Q: What does rev-vdW-DF2//r2SCAN+rVV10 give for the reaction O-H* + Co(iPr-amd)2 → O-Co(iPr-amd)* + HiPr-amd (first ligand exchange; iPr-amd = N,N'-diisopropylacetamidinato) on α-cristobalite SiO2(101) with 4.9 single silanols per nm² (1.63 nm² cell) (remark: not checked against measurements; its electronic state is in doubt)?
A: The adsorption energy before reaction (negative if bound) is -1.58 eV.